We ran GGA-PBE on CuPt-ordered InGaAs2 (biaxially strained by +3% in the (0001) plane) (remark: without LO-TO splitting) and found that its highest zone-center phonon frequency is 237 cm⁻¹.

We ran PET-OMat-S (machine-learned potential) on cubic Cr3GaN [No. 221] (in the Co3GaN lattice) (remark: without LO-TO splitting) and found that its highest zone-center phonon frequency is 732 cm⁻¹.